DFT results

Calculations on the reaction Al(Me2amd)2* + F* + H(Me2amd)(g) → Al(Me2amd)3* + HF(g) (Me2amd = N,N'-dimethylacetamidinate) at a top Al atom (originally bonded to 2 O and 2 F) on F-covered amorphous Al2O3 (7.2 F atoms/nm²) (simulation cell with a 1.11 nm² cross-section parallel to the surface) with rev-vdW-DF2//r²SCAN+rVV10 (remark: not checked against measurements; crowded by its periodic images; one patch of a glass that a learned potential made; the surface is metastable, as it has a lower form) yield a reaction energy of the ligand's uptake of 0.71 eV.
Calculations on the reaction [C2H5S]* + HfCp(NMe2)3 → NMe2* + [C2H5S]Hf(C5H5)(NMe2)2 (HfCp(NMe2)3 = (cyclopentadienyl)tris(dimethylamido)hafnium) at a full inhibitor layer of ethanethiol (bound by EtSH → C2H5S* + ½ H2; 6.1 per nm²) on bare Cu(111) (1.48 nm² cell, gas at 10 Pa) with transition-state theory on r²SCAN+rVV10 (remark: not checked against measurements; a higher saddle may lie on the way; a surface atom is drawn up, over an unknown barrier; an inhibitor lifts off the surface, over an unknown barrier; an unconfirmed saddle; with estimated vibrations) yield a Arrhenius activation energy of the reaction from the adsorbed state (250 °C) of 2.65 eV, a log10 of the prefactor of the reaction from the adsorbed state in s⁻¹ (250 °C) of 9.8, a log10 of the rate constant of the reaction from the adsorbed state in s⁻¹ (250 °C) of -15.8, a log10 of the reverse rate constant in s⁻¹ (250 °C) of 12.8 and a log10 of the reaction probability per collision (250 °C) of -30.8.
With r²SCAN ΔSCF on r²SCAN+rVV10 geometries, we obtain for an S atom (bonded to 3 Ir of the surface) of reacted COS (split into CO (on Ir) and S (on Ir)) on 0.25 ML O(fcc)/Ir(111)-(2×2) (surface concentration Γ = 0.98 nm⁻²) (remark: its lab check passed, but had no case like this; other products may be lower) a core-level S 2p3/2 binding energy (from the Fermi level, calibrated to one measured line) of 162.03 eV.
Calculations on the reaction MoH(NH3)Cp2* → MoHCp2* + NH3* on Mo/N-terminated β-Mo2N(001) with harmonic transition-state theory on rev-vdW-DF2 (remark: this method missed its lab check on barriers; the program warned about an electronic state) yield a log10 of the backward rate constant in s⁻¹ (300 °C, per site at unit coverages) of 3.2.
With r²SCAN+rVV10//rev-vdW-DF2, we obtain for the reaction Mo(CH2CHCH2)Cp(CO)2* → MoCp(CO)2* + CH2CHCH2* on Mo(110) precovered with 1.1 (Cp) per nm² (1.75 nm² of surface per periodic cell) (remark: the same calculation in rev-vdW-DF2 missed its lab check on clean surfaces' barriers; it may split as it lands; the saddle has no imaginary mode on a rigid slab) an activation barrier from the adsorbed reactant of 0.12 eV.
Calculations on the gas-phase reaction Si(iPr)(OMe)3 → SiH(OMe)3 + propene with transition-state theory on ωB97M-V//PBE0-D3(BJ) (remark: not checked against measurements) yield a log10 of the high-pressure rate constant in s⁻¹ (200 °C) of -26.0, a log10 of the high-pressure rate constant in s⁻¹ (300 °C) of -19.3 and a log10 of the high-pressure rate constant in s⁻¹ (400 °C) of -14.5.
With DD-r²SCAN, we obtain for a nearest-neighbor Ti_Hf–F_O pair in orthorhombic HfO2 [No. 29] (lowest-energy configuration for each charge state) (remark: the supercell may bias an open shell's anisotropy; not checked against measurements) a lowest principal value of the elastic dipole (positive if it expands the crystal) (charge 0) of -4.6 eV, a middle principal value of the elastic dipole (positive if it expands the crystal) (charge 0) of -1.4 eV and a highest principal value of the elastic dipole (positive if it expands the crystal) (charge 0) of 0.3 eV.
Calculations on N2H4* → 2 NH2* on Rh(211) with harmonic transition-state theory on r²SCAN+rVV10//rev-vdW-DF2 (remark: the same calculation in rev-vdW-DF2 missed its lab check on barriers; the slab's lower magnetic state isn't used) yield a log10 of the forward rate constant in s⁻¹ (200 °C) of 9.4, a log10 of the forward rate constant in s⁻¹ (300 °C) of 10.2, a log10 of the forward rate constant in s⁻¹ (400 °C) of 10.7, a log10 of the backward rate constant in s⁻¹ (300 °C, per site at unit coverages) of -10.2 and a log10 of the reaction probability per collision from the gas (300 °C) of 0.0.
With r²SCAN, we obtain for an O atom (bonded to 3 In and 1 Ga; 3.42 Å from the defect) at an O vacancy holding one H (charge -1; as H on metal; the missing O was bonded to 2 Ga and 1 Zn; nearest metals Zn at 1.5 Å, Ga at 1.7 Å, Ga at 2.1 Å, In at 3.3 Å and In at 3.8 Å) in amorphous InGaZnO4 of low density (5.24 g/cm³) (remark: such values missed their lab check; a learned potential made the glass; metals trap two of the electrons, and in HSE06 such forms are almost never as stable as charge +1) a quadrupole coupling C_Q of ¹⁷O of 1.73 MHz and a field-gradient asymmetry η of 0.40.
Calculations on an O vacancy with added 2 H near the interface of amorphous HfO2 on amorphous InGa3Zn2O8 (1.0 Å into the amorphous HfO2 from interface 1) with HSE (remark: one site in one model; the passivant doesn't stay bonded at the defect; this method missed its lab check) yield an isotropic Hf-177 hyperfine coupling of the atom with the most spin (charge state +3) of 474.6 MHz.
Calculations on the CO adsorbate on Ru(10-15) with optB88-vdW//rev-vdW-DF2 (remark: the same calculation in rev-vdW-DF2 missed its lab check) yield an adsorption energy (negative if bound) of -2.03 eV and a formation energy (against CH4(g), H2O(g) and H2(g)) of 0.60 eV.
Calculations on rock-salt GaN co-doped with 16.7 at.% Zn and 16.7 at.% Hf (cation basis) (0 GPa, Ga32Zn8Hf8N48 quasirandom supercell, single configuration) with r²SCAN+rVV10 (remark: not checked against measurements) yield a lattice constant a of 4.303 Å.